PBEsol run on rhombohedral CN3Ti2Zr2 (11-20) [R3m], 6.3 Å film finished: density of states within about 0.2 eV of the Fermi energy = 0.423 states/eV per atom
HSE06 run on MnO8Pt3, neutral O vacancy (next to 3 Pt) in a sheet, 36-atom cell (remark: not the ground state) finished: electron affinity = 5.83 eV
optB86b-vdW run on orthorhombic BrCl3Ta [Immm] (remark: doubtful) finished: computed largest Eg near the Fermi energy = 1.174 eV
r²SCAN+D3(BJ) run on monoclinic ordered W0.5Mo0.5S2 [Pc], two-dimensional (2D) nanosheet, 1 layer finished: electron affinity = 4.15 eV
HSE06 run on PtNi2Ag3O6 [C2/m] finished: density of states within about 0.4 eV of the Fermi energy = 0.186 states/eV per atom, degree of spin polarisation around EF = 96.01 %, maximum local spin moment = 1.498 μ_B
HSE06 run on monoclinic AgAu4Cu3Sn4 (010) [C2/m], 6.5 Å film (remark: doubtful: the k-mesh, or the interpolation on it, may be too coarse) finished: density of states within about 0.2 eV of the Fermi energy = 0.246 states/eV per atom
PBEsol run on SrMg11Pt [C2/m], La substituting for Sr, 1 in 4 finished: substitution energy = -0.30 eV
PET-MAD-S 1.6 (machine-learned potential) run on orthorhombic Au2I4RbTl (001) [I222], 13.0 Å film finished: E_surf = 0.11 J m⁻²
PET-MAD-S 1.6 (machine-learned potential) run on scheelite-type CaMoO4 (001), 11.3 Å film finished: E_surf = 0.54 J m⁻²
HSE06 run on Y3Ag2Al [P-3m1] (remark: doubtful: it includes the strain energy of another functional's geometry) finished: ΔEf = -0.41 eV atom⁻¹
PET-OMat-S (machine-learned potential) run on Ba4Zn4N [I4/mmm], neutral N vacancy, 36-atom cell, from the pure elements finished: formation enthalpy = 0.82 eV
LDA run on triclinic As4Ga6InSb3 [P1], neutral As vacancy (site 4 of 4), 28-atom cell, from the pure elements (remark: doubtful: it includes the strain energy of another functional's geometry) finished: formation enthalpy = 2.54 eV
PBEsol run on alpha-N2SZr2, C dopant on a N site, 1 in 12 finished: substitution energy = 4.07 eV
RPA@r²SCAN run on tetragonal Ge2NiPtRh2 [P-4m2] finished: E_mix (ref. RhPtGe and RhNiGe, both F-43m) = 16.05 meV/atom
PBEsol+SOC run on VCo2Ga [Fm-3m], Ir substituting for Co, 25% Ir finished: density of states within about 0.4 eV of the Fermi energy = 0.753 states/eV per atom, cell spin magnetic moment = 4.03 μ_B, maximum local spin moment = 1.166 μ_B, largest single-atom μ_orb (magnitude) = 0.023 μ_B
PBEsol run on tetragonal Ba2O6RuTa [P4/mmm], neutral O vacancy (next to 1 Ru and 1 Ta), 30-atom cell finished: density of states within about 0.4 eV of the Fermi energy = 0.210 states/eV per atom, degree of spin polarisation around EF = 9.41 %, cell spin magnetic moment = 0.996 μ_B, maximum local spin moment = 0.594 μ_B
r2SCAN run on Cd5ZnSe4Te2 [Cm], neutral Te vacancy (next to 2 Cd and 2 Zn), 36-atom cell finished: computed largest Eg near the Fermi energy = 1.183 eV, computed electronic gap between occupied and empty levels = 1.183 eV
PBEsol run on Au3In5Sn, (010)-oriented slab, about 14 Å thick ({110} on the underlying cubic axes) finished: vacuum work function = 4.26 eV
SevenNet-l3i5 (machine-learned potential) run on tetragonal CuNi8 [I4/mmm] finished: bulk modulus K = 202 GPa
r²SCAN+D3(BJ)-ATM+SOC run on ScHfZr6 [Amm2] finished: density of states within about 0.4 eV of the Fermi energy = 0.872 states/eV per atom
PBEsol run on trigonal CHfNNb [P3m1] finished: density of states within about 0.2 eV of the Fermi energy = 0.300 states/eV per atom, GH = 159.9 GPa, Young's modulus E in the Hill approximation = 405.6 GPa, elastic constant C11 = 544.7 GPa, elastic constant C12 = 171.6 GPa, elastic constant C13 = 150.5 GPa
PET-OMat-S (machine-learned potential) run on tetragonal Al2Ir2La [P4/nmm] (remark: without LO-TO splitting) finished: highest Γ-point phonon frequency = 365 cm-1
LDA run on IrCo6Ni5 [Immm], (001) surface, 10.4 Å film finished: density of states within about 0.2 eV of the Fermi energy = 1.574 states/eV per atom, degree of spin polarisation around EF = -55.64 %, maximum local spin moment = 1.872 μ_B
HSE06 run on GeOSc, (100)-oriented slab, about 7 Å thick (on the ordered crystal's own axes), with La for the outermost Sc (remark: doubtful) finished: density of states within about 0.2 eV of the Fermi energy = 0.237 states/eV per atom